formula  symmetry  case  method  electronic density of states near the Fermi level (within about 0.2 eV) [states/eV per atom]
Mo2 W5 (110) surface  C2/m  thickness t = 12.9 Å  PBEsol  0.685
Pd3 Zn1 (0001) surface  P6_3/mmc  thickness t = 9.0 Å  PBEsol  1.078